Compound  System  Method  Remark  Result
bare Si(100), with buckled dimers (p(2×2))  C atom (in C5H5; bonded to H and 2 C; C-C 1.36 to 1.47 Å; one of 2 alike) of the adsorbed product of the step MgCp2 → Mg(C5H5)* + C5H5*, coverage 0.85 per nm²  PBEsol ΔSCF on r2SCAN+rVV10 geometries  not checked against measurements; the product may have lower forms; less sure, as electrons probably drifted into a level that the hole pulls down  C 1s binding energy shift relative to C bonded to H, 2 C and Mg in gas-phase MgCp2 -0.53 eV
clean RuAl(110)  C atom (bonded to 2 C, and to Ru of the surface) of intact adsorbed dicobalt hexacarbonyl tert-butylacetylene, adsorbed at a surface density of 1.00 × 10¹⁴ per cm²  RPBE ΔSCF on r2SCAN+rVV10 geometries  not checked against measurements; partly dissociated, with a bond stretched by over 18%; at best metastable, as a reacted form is lower  core-level C 1s binding-energy shift (relative to C bonded to 2 C and 2 Co in gaseous CCTBA, after adding the adsorbate-free surface's work function) -1.91 eV
(101) face of alpha-cristobalite SiO2 carrying 4.9 hydroxyls per square nanometre as single silanols  C atom (in C12H21O5Ti; bonded to 3 H and C; C-C 1.51 Å; one of 4 alike) of the adsorbed product of the step O-Ti(C5Me5)(OMe)2* + O3 → O-Ti(OMe)2(C5Me5O3)* (earlier: Ti(C5Me5)(OMe)3 binds at O-H and loses OMe as MeOH), adsorbed at a surface density of 0.61 × 10¹⁴ per cm²  HSE06 ΔSCF on r2SCAN+rVV10 geometries  not checked against measurements; the product may have lower forms  core-level C 1s binding-energy shift (relative to C bonded to 3 H and C in gaseous Ti(C5Me5)(OMe)3) -0.09 eV
SiO2 on the polar faces of 4H-SiC  C atom (bonded to 4 Si at 1.86 to 1.91 Å; 3.1 Å from the defect's centre; 3.8 Å into the 4H-SiC from the interface at the Si face (0001) of 4H-SiC) at a C vacancy (charge +2; 6.4 Å into the 4H-SiC from the interface at the Si face (0001) of 4H-SiC) in a stack  PBEsol ΔSCF on HSE06 geometries  atoms' shifts narrowly missed their lab check; one small model of the interface  C 1s core-level shift relative to the same atom in the defect-free structure 0.84 eV; initial-state contribution to the C 1s core-level shift relative to the same atom without the defect 0.99 eV; final-state (screening) contribution to the C 1s binding energy shift relative to the same atom in the defect-free structure -0.15 eV
hydroxylated monoclinic ZrO2 (-111) facet with 4.5 μ-OH groups per nm²  C atom (bonded to H, 2 C and Ru; one of 7 alike) of intact adsorbed Ru(EtCp)2, adsorbed at a surface density of 0.75 × 10¹⁴ per cm²  PBEsol ΔSCF on r2SCAN+rVV10 geometries  not checked against measurements  core-level C 1s binding-energy shift (relative to C bonded to H, 2 C and Ru in gaseous Ru(EtCp)2, a mean over 7 such atoms) -0.52 eV
0.25 ML O(fcc)/Ir(111)-(2×2)  C atom (in C3CoNO4; bonded to O, and to O and Ir of the surface) of reacted Co(CO)3(NO) (split into C2CoNO3 (on Ir) and CO (on Ir and O)), adsorbed at a surface density of 0.98 × 10¹⁴ per cm²  RPBE ΔSCF on r2SCAN+rVV10 geometries  not checked against measurements; other products may be lower  C 1s CLS with the bare substrate's work function added, vs. gaseous Co(CO)3(NO) (C site bonded to O and Co) -1.61 eV
clean GaAs(110)  C atom (bonded to H and 2 C; one of 5 alike) of intact adsorbed aniline, adsorbed at a surface density of 0.74 × 10¹⁴ per cm²  PBEsol ΔSCF on r2SCAN+rVV10 geometries  not checked against measurements; less sure, as electrons probably drifted into a level that the hole pulls down  C 1s core-level shift (CLS) vs. C bonded to H and 2 C in gas-phase aniline, averaged over 5 such atoms -0.07 eV
clean AlN(10-10)  C atom (bonded to 2 H, C and Ga; one of 2 alike) of intact adsorbed GaEt3, adsorbed at a surface density of 1.08 × 10¹⁴ per cm²  HSE06 ΔSCF on r2SCAN+rVV10 geometries  not checked against measurements; at best metastable, as a reacted form is lower  C 1s binding energy shift referenced to C bonded to 2 H, C and Ga in gaseous triethylgallium -0.69 eV